First-principles data

Compound	Space group	System	Theory	Remark	Result
NbO4Ti	-	(010) film, thickness ≈ 10 Å, indexed as {110} in the underlying tetragonal cell, Se substituted for the outermost O	r2SCAN	-	density of states N(E) averaged over approximately EF ± 0.2 eV 0.631 states/eV per atom
Cu2MoTi	Pmn21, orthorhombic	(010)-oriented surface, film thickness 9.6 Å	LDA	-	density of states N(E) averaged over approximately EF ± 0.2 eV 0.889 states/eV per atom
WC-type tantalum monoarsenide	-	(11-20)-oriented surface, film thickness 11.8 Å	MS2	-	density of states N(E) averaged over approximately EF ± 0.2 eV 0.373 states/eV per atom
HfWN2	P-6m2	-	PBE	-	density of states N(E) averaged over approximately EF ± 0.2 eV 0.157 states/eV per atom; average Fermi velocity 2.627 10⁵ m/s; Voigt–Reuss–Hill shear modulus 192.3 GPa; E_VRH 473.7 GPa; C11 560.5 GPa; C12 175.6 GPa
NiSi4Ti	R-3m, rhombohedral	(11-20)-oriented surface, film thickness 7.3 Å	PBE	-	density of states N(E) averaged over approximately EF ± 0.2 eV 0.488 states/eV per atom
C40 NbSi2	P6422	-	revPBE	-	density of states N(E) averaged over approximately EF ± 0.2 eV 0.390 states/eV per atom
D03 TaW3	-	(110)-oriented surface, film thickness 9.0 Å	PBE	doubtful	density of states N(E) averaged over approximately EF ± 0.2 eV 0.693 states/eV per atom
MnP-type WP	Pnma	(001) surface, 9.3 Å film	PBEsol	-	density of states N(E) averaged over approximately EF ± 0.2 eV 0.544 states/eV per atom